DFT results

Q: What does r²SCAN+DMFT at 600 K with no U on the anions give for CsTmCoS$_{3}$ [Cmcm] (remark: 4f levels left out)?
A: The optical absorption edge of the insulator at α = 5 μm⁻¹ from dynamical mean-field theory is 2.5 eV, the α$_{sol}$ (200 nm insulator film, DMFT) is 27 %, the optical absorption coefficient α at λ = 633 nm (DMFT) is 1.6 per μm, the 633 nm optical reflectivity within DMFT is 18 % and the energy gap of the paramagnetic state in the DFT+DMFT calculation of optical properties is 1.5 eV.